Computed values

tetragonal Cd₃Mg₂S₄Te [#119]
functional: r2SCAN+rVV10
hydrogenic donor binding energy: 41.7 meV
donor Bohr radius: 20.9 Å
static permittivity εs in the screened Coulomb potential of a point charge: 8.3

monoclinic Fe₂MgO₄ [#13], element: O
functional: DFT-r2SCAN
energy to create one oxygen vacancy on a crystal facet: 2.93 eV